HSE06 predicts that LiYbAg2Sb2 (P-3m1, no. 164) has a calculated band gap Eg of 0.00 eV. OFR2 gives HfTi4MoSi4 (P4/m, no. 83) (under uniaxial strain of -2.4% in the [110] direction) a calculated band gap Eg of 0.00 eV. HSE12s predicts that Mn4Co3Ni (I4/mmm, no. 139) has a calculated band gap Eg of 0.00 eV. HSEsol predicts that SrCo4P3 (P4/mmm, no. 123) (using the SrRh4P3 cell parameters) has a calculated band gap Eg of 0.00 eV. Experimentally, unstrained Pd2Si (P-62m) has a band gap of 0 eV (a metal, no gap). LDA predicts that Pd2Si (P-62m, no. 189) (under uniaxial strain of +1.5% in the [11-20] direction) has a calculated band gap Eg of 0.00 eV. HSE12s gives CoPt2Cu3 (Pmmm, no. 47) a calculated band gap Eg of 0.00 eV. HSE06+D3(BJ) predicts that SnTe2 (P6_3mc, no. 186) (+3% strain along the [0001] axis, no transverse cell relaxation) has a calculated band gap Eg of 0.00 eV. PBEsol gives K4HgP2 (R-3m, no. 166) (+1% biaxial (11-20) strain at constant perpendicular cell length) a calculated band gap Eg of 0.92 eV.